* PdS in No. 131: GGA-PBEsol modulus of rigidity (Hill average) 20.31 GPa, VRH Young's modulus 57.56 GPa, C11 156.0 GPa, C12 56.37 GPa, C13 113.2 GPa, C33 249.2 GPa
* In2Ga5N7 in No. 160: GGA-PBEsol modulus of rigidity (Hill average) 80.57 GPa, VRH Young's modulus 208.2 GPa, C11 293.9 GPa, C12 105.3 GPa, C13 87.88 GPa
* Cs2AgBr in No. 160: MACE-MPA-0 (machine-learned potential) modulus of rigidity (Hill average) 2.74 GPa, VRH Young's modulus 7.26 GPa, C11 8.14 GPa, C12 4.47 GPa, C13 6.41 GPa, C33 15.34 GPa
* LuSbTe in No. 139: GGA-PBEsol modulus of rigidity (Hill average) 36.50 GPa, VRH Young's modulus 93.04 GPa, C11 119.5 GPa, C12 71.63 GPa, C13 29.34 GPa, C33 123.9 GPa
* SrMgSi in Pnma: r2SCAN meta-GGA modulus of rigidity (Hill average) 35.38 GPa, VRH Young's modulus 84.51 GPa, isotropic Poisson ratio (VRH) 0.194, longitudinal sound velocity v_l (polycrystalline) 5.521 km s⁻¹, polycrystalline transverse sound velocity 3.400 km s⁻¹
* CaPdGa6 in No. 123: MACE-MPA-0 (machine-learned potential) modulus of rigidity (Hill average) 21.99 GPa, VRH Young's modulus 58.52 GPa, C11 83.26 GPa, C12 32.63 GPa, C13 49.03 GPa, C33 98.37 GPa
* Ba2Sr2Zn4Si3Ge in I4mm: GGA-PBEsol modulus of rigidity (Hill average) 29.47 GPa, VRH Young's modulus 71.55 GPa, C11 98.08 GPa, C12 9.31 GPa, C13 27.30 GPa, C33 56.32 GPa
* VWSb4 in No. 8: PET-OMAD-S (machine-learned potential) modulus of rigidity (Hill average) 69.72 GPa, VRH Young's modulus 172.8 GPa, isotropic Poisson ratio (VRH) 0.239, longitudinal sound velocity v_l (polycrystalline) 4.582 km s⁻¹, polycrystalline transverse sound velocity 2.682 km s⁻¹, Debye temperature derived from elastic moduli 322.9 K
* Ti2NiAl3 in No. 166: PET-OMat-S (machine-learned potential) modulus of rigidity (Hill average) 87.85 GPa, VRH Young's modulus 214.1 GPa, C11 238.8 GPa, C12 57.94 GPa, C13 74.97 GPa, C33 247.9 GPa
* BeAg2SiTe4 in No. 121: PET-OMAD-S (machine-learned potential) modulus of rigidity (Hill average) 16.99 GPa, VRH Young's modulus 45.86 GPa, C11 62.76 GPa, C12 41.50 GPa, C13 44.39 GPa, C33 73.67 GPa
* Ga5AlP3As3 in No. 156: PET-MAD-S 1.6 (machine-learned potential) modulus of rigidity (Hill average) 44.52 GPa, VRH Young's modulus 110.4 GPa, C11 137.8 GPa, C12 41.52 GPa, C13 32.60 GPa, C33 147.7 GPa
* Tl2SeI4 in I4/mmm: PET-OMAD-S (machine-learned potential) modulus of rigidity (Hill average) 6.15 GPa, VRH Young's modulus 15.99 GPa, C11 27.85 GPa, C12 6.62 GPa, C13 8.64 GPa, C33 18.02 GPa
* GeSbSe3 in No. 148: DFT-LDA modulus of rigidity (Hill average) 18.36 GPa, VRH Young's modulus 46.83 GPa, C11 84.84 GPa, C12 30.34 GPa, C13 19.19 GPa, C33 36.82 GPa
* NbPt2Al3 in No. 123: PET-OMAD-S (machine-learned potential) modulus of rigidity (Hill average) 55.35 GPa, VRH Young's modulus 149.9 GPa, C11 225.2 GPa, C12 136.6 GPa, C13 152.8 GPa, C33 204.7 GPa
* Sr2TlInCl6 in R3: MACE-MPA-0 (machine-learned potential) modulus of rigidity (Hill average) 6.59 GPa, VRH Young's modulus 17.65 GPa, C11 27.91 GPa, C12 16.96 GPa, C13 14.00 GPa, C33 21.96 GPa
* Zn2Si2P2SbAs in C2: PET-OMAD-S+D3(BJ) (machine-learned potential) modulus of rigidity (Hill average) 42.37 GPa, VRH Young's modulus 108.0 GPa, highest Γ-point phonon frequency of the simulation cell 457.3 1/cm, ZnSiPAs–ZnSiPSb mixing energy (I212121 endmembers as reference) 3.429 meV atom⁻¹, isotropic Poisson ratio (VRH) 0.275, longitudinal sound velocity v_l (polycrystalline) 5.510 km s⁻¹